| Formula | Symmetry | Case | Functional | Result |
|---|---|---|---|---|
| tetragonal lead niobium oxide Pb2NbO4 | I4/mmm | - | HSE06 | density of states within about 0.2 eV of the Fermi energy 0.317 states/eV per atom |
| hexagonal La-Ni compound LaNi5 | P6/mmm | on the lattice of PuNi5 | BEEF-vdW | density of states within about 0.2 eV of the Fermi energy 0.926 states/eV per atom; spin polarization P close to the Fermi level -36.59 %; max. atomic spin moment ms 0.340 μ_B |